Computed values

With EV93, we obtain for Ti5Fe (Cmmm) an electronic DOS in a window of about ±0.2 eV centered on the Fermi energy of 1.133 states/eV per atom.
With r²SCAN, we obtain for Hf4Pt3Pd (Pm) an electronic DOS in a window of about ±0.2 eV centered on the Fermi energy of 0.458 states/eV per atom, a Voigt–Reuss–Hill shear modulus of 57.87 GPa, a Young's modulus (Voigt–Reuss–Hill average) of 157.0 GPa, a ν_VRH of 0.357, a vL (polycrystal) of 4.069 km s⁻¹ and an aggregate shear-wave velocity VS of 1.921 km s⁻¹.
Calculations on Cu3AsSe4 (I-42m) with mBEEF yield an electronic DOS in a window of about ±0.2 eV centered on the Fermi energy of 0.228 states/eV per atom.
With GGA-PBEsol, we obtain for In3GaTe3Se (Cm) (uniaxial strain ∥ [010]: -0.75%) an electronic DOS in a window of about ±0.2 eV centered on the Fermi energy of 0.422 states/eV per atom, an E_strain of 0.214 meV/atom and a σ (uniaxial, tension positive) of -0.318 GPa.
Calculations on ZrV2C (Cmcm) (constrained to the TaV2C lattice) with r²SCAN yield an electronic DOS in a window of about ±0.2 eV centered on the Fermi energy of 0.670 states/eV per atom.
Calculations on Ti3Cr2C2N3 (I4mm) with MS1 yield an electronic DOS in a window of about ±0.2 eV centered on the Fermi energy of 0.228 states/eV per atom, a spin polarization around the Fermi energy of 7.44 % and a maximum spin magnetic moment on a single atom of 2.659 μ_B.
With MN15-L, we obtain for CoPd (R-3m) (under 6 GPa) an electronic DOS in a window of about ±0.2 eV centered on the Fermi energy of 0.868 states/eV per atom, a mean magnitude of the group velocity on the Fermi surface of 4.224 10⁵ m/s, a spin polarization around the Fermi energy of -75.15 % and a maximum spin magnetic moment on a single atom of 2.185 μ_B. In experiments on CoPd (phase not stated) at ambient pressure, the ordered moment is 2 μB (for Co, neutron diffraction).
With GGA-PBEsol, we obtain for MoB (I41/amd) an electronic DOS in a window of about ±0.2 eV centered on the Fermi energy of 0.327 states/eV per atom.
Calculations on V5InC2 (Immm) (on the lattice of V5AlC2) with HSE yield an electronic DOS in a window of about ±0.2 eV centered on the Fermi energy of 0.305 states/eV per atom.
Calculations on TiCuGa2 (Cmcm) with BEEF-vdW yield an electronic DOS in a window of about ±0.2 eV centered on the Fermi energy of 0.691 states/eV per atom.
With DFT-LDA, we obtain for Zn2GaIn (Pmma) (on the lattice of Zn2GaAl) an electronic DOS in a window of about ±0.2 eV centered on the Fermi energy of 0.301 states/eV per atom.
Calculations on Ni2Mn (P-3m1) with r²SCAN (remark: not the ground state) yield an electronic DOS in a window of about ±0.2 eV centered on the Fermi energy of 1.028 states/eV per atom, a mean magnitude of the group velocity on the Fermi surface of 2.583 10⁵ m/s, a spin polarization around the Fermi energy of -70.07 % and a maximum spin magnetic moment on a single atom of 3.663 μ_B.
With HSE, we obtain for AgCuIn (I4/mmm) an electronic DOS in a window of about ±0.2 eV centered on the Fermi energy of 0.302 states/eV per atom.
With HSE, we obtain for Ba3BiAs4 (Immm) (uniaxial strain ∥ [001]: +0.75%) an electronic DOS in a window of about ±0.2 eV centered on the Fermi energy of 0.208 states/eV per atom, an E_strain of 0.246 meV/atom and a σ (uniaxial, tension positive) of 0.353 GPa.
With HSEsol, we obtain for Mn3Co2 (C2/c) an electronic DOS in a window of about ±0.2 eV centered on the Fermi energy of 0.854 states/eV per atom.
With optB88-vdW, we obtain for Y2SnC (P63/mmc) (uniaxial strain ∥ [11-20]: -3.6%) an electronic DOS in a window of about ±0.2 eV centered on the Fermi energy of 0.392 states/eV per atom.
Calculations on Pb4HgTe5 (I4/mmm) (+2% (001) biaxial strain) with GGA-PBEsol (remark: doubtful: the average over energy may be far from the value at the Fermi level itself, and can even change the other way) yield an electronic DOS in a window of about ±0.2 eV centered on the Fermi energy of 0.193 states/eV per atom.
Calculations on HfMnCoSn (F-43m) with GGA-PBEsol yield an electronic DOS in a window of about ±0.2 eV centered on the Fermi energy of 0.284 states/eV per atom, a mean magnitude of the group velocity on the Fermi surface of 1.610 10⁵ m/s, a Voigt–Reuss–Hill shear modulus of 102.7 GPa, a Young's modulus (Voigt–Reuss–Hill average) of 260.8 GPa, an elastic stiffness constant C11 of 324.5 GPa and an elastic stiffness constant C12 of 120.7 GPa.
Calculations on Al5N3PAs (Imm2) (+1% (010) biaxial strain) with r2SCAN+D3(BJ) yield an electronic DOS in a window of about ±0.2 eV centered on the Fermi energy of 0.020 states/eV per atom.
With WC, we obtain for HfFeAl5 (P4/mmm) (under 2.5 GPa) an electronic DOS in a window of about ±0.2 eV centered on the Fermi energy of 0.381 states/eV per atom.
With r²SCAN, we obtain for Ti3Co2PdSi3 (Amm2) an electronic DOS in a window of about ±0.2 eV centered on the Fermi energy of 0.715 states/eV per atom.
Calculations on Y2Mo2C3 (C2/m) with GGA-PBEsol yield an electronic DOS in a window of about ±0.2 eV centered on the Fermi energy of 0.300 states/eV per atom.
Calculations on VSn2S4Se2 (P-3m1) with r2SCAN+D3(BJ) yield an electronic DOS in a window of about ±0.2 eV centered on the Fermi energy of 0.355 states/eV per atom, a spin polarization around the Fermi energy of 93.52 % and a maximum spin magnetic moment on a single atom of 1.505 μ_B.
With r²SCAN, we obtain for FeCo5Ge2 (I4/mmm) an electronic DOS in a window of about ±0.2 eV centered on the Fermi energy of 0.386 states/eV per atom, a spin polarization around the Fermi energy of -16.96 % and a maximum spin magnetic moment on a single atom of 3.117 μ_B.
With GGA-PBEsol, we obtain for NiAuSn8 (C222) an electronic DOS in a window of about ±0.2 eV centered on the Fermi energy of 0.395 states/eV per atom.
Calculations on Laves phase KBi2 with DFT-LDA (remark: doubtful: the k-mesh, or the interpolation on it, may be too coarse) yield an electronic DOS in a window of about ±0.2 eV centered on the Fermi energy of 0.301 states/eV per atom.
With DFT-LDA, we obtain for NbFe2 (Fd-3m) (no spin) an electronic DOS in a window of about ±0.2 eV centered on the Fermi energy of 1.482 states/eV per atom.
Calculations on Mn4VFeSi2N2 (I422) with TASK yield an electronic DOS in a window of about ±0.2 eV centered on the Fermi energy of 0.492 states/eV per atom, a spin polarization around the Fermi energy of -23.10 % and a maximum spin magnetic moment on a single atom of 2.598 μ_B.
Calculations on Ni2B (I4/mcm) (uniaxial strain ∥ [001]: -0.5%) with LDA (VWN) yield an electronic DOS in a window of about ±0.2 eV centered on the Fermi energy of 0.617 states/eV per atom.
Calculations on Y4Ni3Pt (P4/mmm) (on the lattice of Y4Rh3Pt) with OFR2 yield an electronic DOS in a window of about ±0.2 eV centered on the Fermi energy of 0.650 states/eV per atom.
With AM05, we obtain for Ni3Cu2 (R-3m) an electronic DOS in a window of about ±0.2 eV centered on the Fermi energy of 1.160 states/eV per atom, a spin polarization around the Fermi energy of -65.26 % and a maximum spin magnetic moment on a single atom of 0.606 μ_B.
With GGA-PBEsol, we obtain for TiMnSb (P4/nmm) (+1.12% shear strain between [001] and [100]) an electronic DOS in a window of about ±0.2 eV centered on the Fermi energy of 0.581 states/eV per atom, an E_strain of 0.158 meV/atom and a shear stress τ of 0.263 GPa.